DFT results

According to Stillinger-Weber (force field), ordered HgS$_{0.5}$Te$_{0.5}$ (P$\bar{4}$m2, tetragonal) (ε$_{biax}$ = +1% in the (001) plane) has a volume of 29 Å³ per atom.
According to PBE+U, RbK2VO3 (P2_13) has a magnetization M of 0.0 μ_B/atom.